First-principles data

When the band of the O-H stretch of hydrogen-bonded OH bonded to Si (one mode per cell) at the reacting site before the step Zr-O-H* + Hf(NMe2)4 → Zr-O-Hf(NMe2)3* + HNMe2 (earlier: ZrCl4 binds at O-H and loses Cl as HCl, then H2O replaces the grafted group's Cl with OH, releasing HCl (three times)) on α-cristobalite SiO2(101) with 4.9 single silanols per nm² (1.6 nm² cell) is calculated with r²SCAN+rVV10, the average bond length for the stretching mode is 0.981 angstrom, the axial component of the bond's Cartesian interatomic force constant is 40.1 eV/Å² and the H···O hydrogen-bond length is 1.78 angstrom.

We ran r²SCAN+rVV10 on the band of the symmetric N-H stretch of weakly hydrogen-bonded NH2 bonded to Si (2 modes per cell) at the reacting site after the step N-H* + HfBr4 → N-HfBr3* + HBr on NH2/NH-terminated β-Si3N4(0001) (6.0 NH2 nm⁻², 6.0 NH nm⁻²) (A_cell = 1.5 nm²) (remark: the product may have lower forms) and found that its average bond length for the stretching mode is 1.013 angstrom, its axial component of the bond's Cartesian interatomic force constant is 40.9 eV/Å² and its H···Br hydrogen-bond length is 2.59 angstrom.